When MnCo2CuInSi (space group Pmmn, No. 59) is calculated with r²SCAN, the E_form is -0.28 eV per atom.
We ran r²SCAN on perovskite-type RbNbO3 (space group Amm2, No. 38) and found that its E_form is -2.70 eV per atom.
When MgTi3O4 (space group R-3, No. 148) is calculated with r2SCAN+U, the E_form is -2.65 eV per atom.
When CaNiO2 (space group Pmmn, No. 59) is calculated with r2SCAN+U, the E_form is -2.14 eV per atom.